Simulation summary

| compound | theory | remark | forward activation barrier from the adsorbed reactant [eV] | transition-state level on the energy profile, with the gas-phase reactant as zero [eV] |
|---|---|---|---|---|
| the reaction BCl3* → BCl2* + Cl* on Ru(0001) | optB88-vdW//rev-vdW-DF2 | the same calculation in rev-vdW-DF2 missed its lab check | 0.03 | -1.52 |
| the reaction SiHCl3* → SiCl3* + H* on Mo(110) | optB88-vdW//rev-vdW-DF2 | the same calculation in rev-vdW-DF2 missed its lab check; it probably has a faster way to split; the saddle is mainly another motion than the bond's breaking | 0.12 | -0.54 |